First-principles data

RbK2NbO4 [I-42m] by SevenNet-0 (machine-learned potential) -> ΔHf -2.18 eV/atom
Hf3Ge3N8 [R-3m], +3% biaxial strain in the (11-20) plane by HSE -> theoretical lowest direct bandgap 2.413 eV
Cu2CdSiS2Te2 [C2, no. 5], -1% uniaxial deformation along [001] by BEEF-vdW -> average volume per atom 24.3 Å^3/atom
BaTiAs2 [P63/mmc], +2.4% biaxial strain in the (0001) plane by TM -> theoretical band-gap energy 0.00 eV
Ba2CN2I2 [C2/m, no. 12] by GGA-PBEsol (remark: without LO-TO splitting) -> maximum zone-center phonon frequency (no LO-TO splitting) 2004 1/cm
MnPdNi4 [F-43m, no. 216] by PBEsol+DMFT -> maximum dynamically screened moment of a d shell in the paramagnetic state 3.812 μ_B, instantaneous d-shell moment (maximum over sites) 3.922 μ_B
Ta2Ge [I4/mmm] by r2SCAN+SOC -> electronic density of states near the Fermi level (within about 0.2 eV) 0.402 states/eV per atom, average vF 5.634 10⁵ m/s
L12-ordered Pt3Ni, strained +4.5% in shear between [110] and [001] by MACE-MPA-0 (machine-learned potential) -> E_strain 8.800 meV per atom, stress in shear 4.284 GPa
FeTe [P63/mmc, no. 194] by DFT-LDA -> total magnetic moment per atom 1.01 μB per atom
AgZnAsO4 [I-4, no. 82] by DFT-LDA -> average volume per atom 13.8 Å^3/atom
PdSbAs [Pmn21] by HISS -> theoretical band-gap energy 0.00 eV
WV2TaC4 [Pmm2, no. 25] by PET-OMAD-S (machine-learned potential) -> ΔHf -0.38 eV/atom
15R-SiC, biaxial ε∥ = +0.8%, (11-20) plane by r2SCAN+D3(BJ) -> E_strain 2.368 meV per atom, mean biaxial stress (tension positive) 4.583 GPa
ordered Mg0.125Zn0.875O [P3m1, no. 156] by r²SCAN -> εs 8.5
Cs2SnCl2I2 [I4/mmm], +1.6% biaxial strain in the (100) plane, other dimensions held by DFT-LDA -> softest optical mode frequency at q = 0 (negative if unstable) 25.88 1/cm
Y3ScO [Pm-3m, no. 221] by DFT-LDA -> average volume per atom 21.3 Å^3/atom